Simulation summary

1. HfVO4 (C2/m), at 600 K: r²SCAN+U intragranular κ<sub>lat</sub> along the a axis (grain size 100 nm) 2.6 W m⁻¹ K⁻¹, phonon thermal conductivity in the b direction inside one 100 nm grain 3.9 W m⁻¹ K⁻¹, intragrain lattice thermal conductivity along c for a grain size of 100 nm 2.4 W m⁻¹ K⁻¹
2. zirconium disulfide (P2<sub>1</sub>/m): r2SCAN one-dimensional r.m.s. amplitude of vibration of zirconium atoms at 0 K 0.038 Å, one-dimensional r.m.s. amplitude of vibration of sulfur atoms at 0 K 0.049 Å
3. ordered Hg<sub>0.5</sub>Cd<sub>0.5</sub>Te (Pnma), calculated at 300 K: r²SCAN+rVV10 50% thermal conductivity accumulation frequency at 100 nm grain size 20 1/cm, 90% thermal conductivity accumulation frequency at 100 nm grain size 49 1/cm
4. CaYAsSe (R3m): r²SCAN and r²SCAN+rVV10 ε<sub>∞</sub> 8.28, ε<sub>ionic</sub> 9.02, real part of the refractive index 2.88, optical anisotropy Δn 0.209, sub-bandgap reflectance 0.235, α<sub>el</sub> 17.2 Å³ per formula unit
5. silver aluminum sulfide (P3m1), p-type conduction: HSE06+SOC max. power factor/τ (T = 300 K) 24 ×10¹⁰ W/(m K² s), max. power factor/τ (T = 600 K) 61 ×10¹⁰ W/(m K² s), max. power factor/τ (T = 900 K) 100 ×10¹⁰ W/(m K² s)
6. cubic strontium titanate (Pm-3m): r2SCAN K<sub>0</sub> 190 GPa; vs lab value: bulk modulus 173.3 GPa (cubic perovskite)
7. vanadium pentoxide (C2/m), calculated at 300 K: r²SCAN+rVV10 v<sub>median</sub> of heat carriers along the axis of largest κ 3.2 km s⁻¹, median relaxation time τ of the heat carriers in the direction of maximum thermal conductivity 5.8 ps
8. ordered SnSe<sub>0.5</sub>S<sub>1.5</sub> (Cm): r²SCAN+rVV10 and r²SCAN position of the strongest Raman peak 310 1/cm, Raman peak area percent (strongest line) 37, scattering efficiency of the strongest Raman-active phonon 3400 ×10⁻⁹ per cm per sr, Raman efficiency summed over all modes 9100 ×10⁻⁹ per cm per sr, Tr(ε<sub>∞</sub>)/3 7.27
9. YPtSb (F-43m), holes: HSE06+SOC absolute Seebeck coefficient S(T = 300 K) at doping level N = 1e+18 cm⁻³ 350 μV/K, absolute Seebeck coefficient S(T = 300 K) at doping level N = 1e+19 cm⁻³ 167 μV/K, absolute Seebeck coefficient S(T = 300 K) at doping level N = 1e+20 cm⁻³ 51 μV/K
10. half-Heusler TaCoSn: r2SCAN ε<sub>∞</sub> 19.4, ε<sub>ionic</sub> 10.1, real part of the refractive index 4.40, optical anisotropy Δn 0.000, sub-bandgap reflectance 0.397, α<sub>el</sub> 10.6 Å³ per formula unit
11. Ag<sub>3</sub>InTiSe<sub>4</sub> (P-43m): r²SCAN+rVV10 and r²SCAN mean energy of the longitudinal polar phonons 16 meV
12. Mg3NiO4 (Cmmm), at 600 K: r²SCAN+U intragranular κ<sub>lat</sub> along the a axis (grain size 100 nm) 8.8 W m⁻¹ K⁻¹, phonon thermal conductivity in the b direction inside one 100 nm grain 8.0 W m⁻¹ K⁻¹, intragrain lattice thermal conductivity along c for a grain size of 100 nm 10 W m⁻¹ K⁻¹